Simulation summary

formula & space group & method & result \\
\hline
iron aluminum fluoride (FeAlF6) & R-3 & r2SCAN+U & rms displacement of Fe along c at 298 K 0.066 Å; rms vibrational amplitude of iron in a direction perpendicular to c at 298 K 0.069 Å; rms displacement of Al along c at 298 K 0.067 Å; rms vibrational amplitude of aluminum in a direction perpendicular to c at 298 K 0.070 Å; rms displacement of F along c at 298 K 0.098 Å; rms vibrational amplitude of fluorine in a direction perpendicular to c at 298 K 0.096 Å \\
palladium platinum fluoride (PdPtF6) & R-3 & r²SCAN & rms displacement of Pd along c at 298 K 0.088 Å; rms vibrational amplitude of palladium in a direction perpendicular to c at 298 K 0.095 Å; rms displacement of Pt along c at 298 K 0.081 Å; rms vibrational amplitude of platinum in a direction perpendicular to c at 298 K 0.088 Å; rms displacement of F along c at 298 K 0.128 Å; rms vibrational amplitude of fluorine in a direction perpendicular to c at 298 K 0.118 Å \\
RbBaPS4 & Pnma & r2SCAN+rVV10 & root mean square displacement (RMSD) of Rb along the crystallographic a axis at 298 K 0.229 Å; rms displacement u_rms of Rb along [010] at T = 298 K 0.159 Å; rms displacement of Rb along c at 298 K 0.184 Å; root mean square displacement (RMSD) of Ba along the crystallographic a axis at 298 K 0.117 Å; rms displacement u_rms of Ba along [010] at T = 298 K 0.128 Å; rms displacement of Ba along c at 298 K 0.114 Å \\
K4BaV2S8 & Ibam & r2SCAN+rVV10 & root mean square displacement (RMSD) of V along the crystallographic a axis at 298 K 0.105 Å; rms displacement u_rms of V along [010] at T = 298 K 0.113 Å; rms displacement of V along c at 298 K 0.107 Å; root mean square displacement (RMSD) of S along the crystallographic a axis at 298 K 0.135 Å; rms displacement u_rms of S along [010] at T = 298 K 0.154 Å; rms displacement of S along c at 298 K 0.143 Å \\
EuIBr & Pnma & r2SCAN+rVV10 & root mean square displacement (RMSD) of Eu along the crystallographic a axis at 298 K 0.123 Å; rms displacement u_rms of Eu along [010] at T = 298 K 0.119 Å; rms displacement of Eu along c at 298 K 0.125 Å; root mean square displacement (RMSD) of I along the crystallographic a axis at 298 K 0.120 Å; rms displacement u_rms of I along [010] at T = 298 K 0.124 Å; rms displacement of I along c at 298 K 0.119 Å \\
C8H8Br2 & P21/c & r2SCAN+rVV10 & root mean square displacement (RMSD) of C along the crystallographic a axis at 298 K 0.153 Å; rms displacement u_rms of C along [010] at T = 298 K 0.168 Å; rms displacement of C along c at 298 K 0.165 Å; root mean square displacement (RMSD) of H along the crystallographic a axis at 298 K 0.232 Å; rms displacement u_rms of H along [010] at T = 298 K 0.270 Å; rms displacement of H along c at 298 K 0.267 Å \\
beta-Ag2Te & P21/c & r²SCAN & root mean square displacement (RMSD) of Ag along the crystallographic a axis at 298 K 0.146 Å; rms displacement u_rms of Ag along [010] at T = 298 K 0.173 Å; rms displacement of Ag along c at 298 K 0.154 Å; root mean square displacement (RMSD) of Te along the crystallographic a axis at 298 K 0.120 Å; rms displacement u_rms of Te along [010] at T = 298 K 0.124 Å; rms displacement of Te along c at 298 K 0.121 Å \\
C9H14AgN5S3 & P63/m & r2SCAN+rVV10 & rms displacement of Ag along c at 298 K 0.172 Å; rms vibrational amplitude of silver in a direction perpendicular to c at 298 K 0.211 Å; rms displacement of C along c at 298 K 0.127 Å; rms vibrational amplitude of carbon in a direction perpendicular to c at 298 K 0.149 Å; rms displacement of N along c at 298 K 0.137 Å; rms vibrational amplitude of nitrogen in a direction perpendicular to c at 298 K 0.163 Å \\
bismuth cobalt manganese oxide (Bi2CoMnO6) & C2/c & r2SCAN+U & root mean square displacement (RMSD) of Bi along the crystallographic a axis at 298 K 0.080 Å; rms displacement u_rms of Bi along [010] at T = 298 K 0.078 Å; rms displacement of Bi along c at 298 K 0.077 Å; root mean square displacement (RMSD) of Co along the crystallographic a axis at 298 K 0.070 Å; rms displacement u_rms of Co along [010] at T = 298 K 0.072 Å; rms displacement of Co along c at 298 K 0.071 Å \\
CrTiSbO6 & P42nm & r2SCAN+U & rms displacement of O along c at 298 K 0.061 Å; rms vibrational amplitude of oxygen in a direction perpendicular to c at 298 K 0.072 Å \\
LiMnFeF6 & P321 & r2SCAN+U & rms displacement of Li along c at 298 K 0.139 Å; rms vibrational amplitude of lithium in a direction perpendicular to c at 298 K 0.131 Å; rms displacement of Mn along c at 298 K 0.091 Å; rms vibrational amplitude of manganese in a direction perpendicular to c at 298 K 0.094 Å; rms displacement of Fe along c at 298 K 0.094 Å; rms vibrational amplitude of iron in a direction perpendicular to c at 298 K 0.085 Å \\
yttrium ruthenium oxide (YRuO3) & Pnma & r²SCAN & root mean square displacement (RMSD) of O along the crystallographic a axis at 298 K 0.073 Å; rms displacement u_rms of O along [010] at T = 298 K 0.079 Å; rms displacement of O along c at 298 K 0.075 Å \\